{"formula": "LaPt2GeSi", "sg": "P4/nmm", "xc": "PBE", "lattice constant a [Å]": 4.361, "lattice constant c [Å]": 10.06, "density [g/cm³]": 10.93, "mean distance to the nearest neighbour [Å]": 2.659, "mean distance from Ge to its 5 nearest neighbours [Å]": 2.566}
{"formula": "NbSeTe", "case": "sheet, two layers, turned 180°, Se over a hollow", "xc": "PBE+D3(BJ)", "lattice constant a [Å]": 3.526, "mean distance to the nearest neighbour [Å]": 2.657, "height between the outermost atoms [Å]": 9.880, "spacing of the two layers' centres [Å]": 6.359}
{"formula": "WSeTe", "case": "sheet", "xc": "rVV10", "lattice constant a [Å]": 3.469, "mean distance to the nearest neighbour [Å]": 2.644, "height between the outermost atoms [Å]": 3.532}
{"formula": "Bi2Se2Te", "case": "nanosheet, two layers, turned 180°, Se over Se", "xc": "r2SCAN+D3(BJ)", "lattice constant a [Å]": 4.215, "mean distance to the nearest neighbour [Å]": 2.938, "height between the outermost atoms [Å]": 18.29, "spacing of the two layers' centres [Å]": 11.01}
{"formula": "tetragonal CdMgZn2Se4", "sg": "P-42m", "xc": "PBE", "lattice constant a [Å]": 5.891, "lattice constant c [Å]": 5.968, "density [g/cm³]": 4.678, "mean distance to the nearest neighbour [Å]": 2.533, "mean distance from Se to its 4 nearest neighbours [Å]": 2.564}
{"formula": "tetragonal thorium nitride bromide", "sg": "P4/nmm", "experimental value": "a = 4.11, c = 7.468 Å (PbFCl type)", "xc": "r2SCAN", "lattice constant a [Å]": 4.071, "density [g/cm³]": 8.019, "mean distance to the nearest neighbour [Å]": 2.676, "mean distance from Br to its 18 nearest neighbours [Å]": 3.717}
{"formula": "In2SeS", "case": "sheet, two layers, parallel, Se over a hollow", "xc": "PBE+D3(BJ)", "lattice constant a [Å]": 3.952, "mean distance to the nearest neighbour [Å]": 2.599, "height between the outermost atoms [Å]": 13.47, "spacing of the two layers' centres [Å]": 8.189}
{"formula": "tetragonal Pb4GeCSn2", "sg": "P-4m2", "case": "2 + 2 superlattice", "xc": "PBEsol", "remark": "doubtful: differences from other cells or methods may come from unequal k-meshes, smearings or other settings", "lattice constant a [Å]": 4.235, "lattice constant c [Å]": 27.63, "mean distance from Ge to its 4 nearest neighbours [Å]": 2.711, "mean distance from C to its 4 nearest neighbours [Å]": 2.421}
{"formula": "GaSe", "case": "sheet, two layers, turned 180°, Se over Ga", "xc": "r2SCAN+D3(BJ)", "lattice constant a [Å]": 3.752, "mean distance to the nearest neighbour [Å]": 2.444, "height between the outermost atoms [Å]": 12.82, "spacing of the two layers' centres [Å]": 8.065}
{"formula": "hexagonal NbCrAlC", "sg": "P63mc", "xc": "LDA", "lattice constant a [Å]": 2.957, "lattice constant c [Å]": 13.06, "density [g/cm³]": 6.173, "mean distance to the nearest neighbour [Å]": 2.172, "mean distance from Nb to its 3 nearest neighbours [Å]": 2.154}
{"formula": "In2TeSe", "case": "nanosheet, two layers, turned 180°, Se over Te", "xc": "PBE+D3(BJ)", "lattice constant a [Å]": 4.153, "mean distance to the nearest neighbour [Å]": 2.746, "height between the outermost atoms [Å]": 14.83, "spacing of the two layers' centres [Å]": 9.343}
{"formula": "iron(II) bromide", "case": "nanosheet, two layers, turned 180°, Br over a deeper Br", "xc": "rev-vdW-DF2", "lattice constant a [Å]": 3.670, "mean distance to the nearest neighbour [Å]": 2.602, "height between the outermost atoms [Å]": 9.284, "spacing of the two layers' centres [Å]": 6.262}